Computed values

V2Ti2CN3 (Pm) / PBEsol / calculated band gap 0.0 eV
Ru3CoY2P4 (C222), (001) in-plane biaxial strain of -1% / r2SCAN / calculated band gap 0.0 eV
InTi2C MAX phase / LDA / calculated band gap 0.0 eV; vs observed: band gap = 0 eV (a metal, no gap)
TiGeO4 (I-4m2), -1.2% biaxial strain in the (110) plane / HSE06 / calculated band gap 4.1 eV